crystal; space group; system; functional; remark; result
the aqueous conversion of [Bi(C2H7O7P2)(H2O)7]²⁺ (dodecahedral, singlet, ligand bound by 1 phosphoryl O, protonated at alcohol O and phosphoryl O ×3) to [Bi(C2H7O7P2)(H2O)5]²⁺ (capped trigonal prismatic, singlet, ligand bound by 2 phosphoryl O, protonated at alcohol O and phosphoryl O ×3); -; "balanced by liquid water; ligand, in any protonation state: 1-hydroxyethane-1,1-diphosphonate"; PBE0-D3(BJ)/SMD//B3LYP-D4 with no outer waters; not checked against measurements; ΔG°(25 °C) -2.5 kJ mol⁻¹
gaseous Cu(CH3CH(CH3)O)(dmap); -; dmap: 1-dimethylamino-2-propoxide; ωB97X-D3(BJ); -; total dipole moment 4.98 D
solid Mn(C11H21Si2)2 (C11H21Si2 has SMILES C[Si](C)(C)c1cc[c-]([Si](C)(C)C)c1); -; crystal of discrete molecules packed in P21/c, 4 f.u. in the primitive cell; rev-vdW-DF2; -; "average Mn–C bond length 2.373 Å; shortest H···H contact between neighboring molecules 2.11 Å; shortest intermolecular C···H distance 2.73 Å; shortest C···C contact between neighboring molecules 3.62 Å"
wurtzite AlN; P6_3mc; Hf–Si complex (Hf_Al–Si_Al), charge +1, spin 1/2, about C1 symmetry, nucleus: Al with 4 N at 1.86 to 1.94 Å, 2.94 Å from the atom with the most spin; DD-PBE0 on HSE06 geometries; "sensitive to the k-mesh; the isotropic part lacks core polarization"; "a_iso(²⁷Al) -4.25 MHz; ²⁷Al anisotropic hyperfine constant b (A∥ = a + 2b) 2.80 MHz"
Si vacancy near the Si3N4/Si(001) interface; -; in Si, d = 3.8 Å from interface 1, site CN = 4 (Si), EF − EV(Si) = 0, referenced to Si; DFT-HSE06; "one site in one model; the defect moves or rebonds away from this site; includes a wider rearrangement of the stack; not converged with the cell's size; not checked against measurements"; ΔHf (q = -2) 4.68 eV
beta-Ga2O3; -; Ca–F complex (Ca_Ga–F_O), charge 0, on the O site with 3 Ga at 1.84 to 1.94 Å and the Ga site with 6 O at 1.94 to 2.07 Å, atom: Ca with 5 O at 2.15 to 2.31 Å and 1 F at 2.25 Å, part of the defect; PBEsol ΔSCF on r2SCAN geometries; such values missed their lab check, which had only other elements; Ca 2p core-level shift with respect to Ca_Ga in the -1 charge state 0.82 eV
Re; P6_3/mmc; substitutional Hf; DFT-r2SCAN; -; "Bader charge on Hf 1.53 e; local magnetic moment on Hf 0 Bohr magnetons; Ω_rel 5.9 Å^3; nearest Hf–Re separation 2.81 Å"
amorphous Ga-Zn oxide (Ga:Zn = 1:1); -; "O atom (of a hydroxyl; neighbours Ga at 1.90 Å (which has 5 O), Zn at 2.02 Å (4 O); H at 0.973 Å; 0.97 Å from the defect) at interstitial H (charge +1; as a hydroxyl; nearest metals Ga at 2.4 Å, Ga at 2.4 Å, Zn at 2.5 Å, Zn at 2.6 Å and Zn at 2.9 Å)"; r2SCAN with a full core hole; "such values missed their lab check; a learned potential made the glass"; "O K-edge onset energy relative to that of the same atom in the defect-free cell 1.70 eV; defect-induced shift of the same atom's O K-edge absorption centroid 0.63 eV"
amorphous In-Ga-Zn oxide (In:Ga:Zn = 2:1:3); -; "O atom (neighbours Ga at 1.84 Å (which has 4 O), Zn at 2.01 Å (3 O), Zn at 2.07 Å (4 O), In at 2.23 Å (6 O); 2.29 Å from the defect) at an O vacancy (charge +2; the missing O was bonded to 1 Ga and 2 Zn; nearest metals Zn at 2.0 Å, Ga at 2.4 Å, Zn at 2.7 Å, Zn at 2.8 Å and Ga at 3.3 Å)"; HSE06 on r2SCAN geometries; "such values missed their lab check; a learned potential made the glass; includes a lasting rearrangement of the glass"; "¹⁷O quadrupole coupling C_Q (eQV_zz/h) -2.72 MHz; quadrupole asymmetry parameter η 0.33"
a-In-Ga-O (cation ratio In:Ga = 1:5); -; "O atom (neighbours Ga at 1.88 Å (which has 4 O), Ga at 1.90 Å (4 O), Ga at 1.93 Å (4 O); 3.81 Å from the defect) at an O vacancy (charge +2; the missing O was bonded to 3 Ga; nearest metals Ga at 1.7 Å, Ga at 2.1 Å, Ga at 2.2 Å, Ga at 2.5 Å and Ga at 3.3 Å)"; r2SCAN ΔSCF; "not checked against measurements; a learned potential made the glass; without the cell's charged background, about 0.2 eV higher per unit of positive charge"; O 1s core-level shift (CLS) from the mean O binding energy in the pristine film 0.79 eV
elementary step H2* → 2 H* on the Al/Rh-terminated (110) surface of RhAl bearing 3.0 preadsorbed N(CH3)2 per nm²; -; in-plane cell area 1.01 nm²; harmonic transition-state theory on RPBE//rev-vdW-DF2; -; "log10 of the backward rate constant in site⁻¹ s⁻¹ at 300 °C and unit coverages 7.2; log10 of the reactive sticking coefficient at 300 °C, neglecting site blocking by the layer -0.6"
C dangling bond back-bonded to three Si atoms near the interface of SiO2 on the polar (0001) and (000-1) faces of 4H-SiC; -; 0.8 Å into the 4H-SiC from interface 2, the C face, (000-1), of 4H-SiC against SiO2, total charge 0, reaction: C• + H2 → C-H + H; r2SCAN+rVV10; "one path at one site in one model; the same calculation in HSE06 missed its lab check"; reaction energy from isolated reactants to isolated products 0.35 eV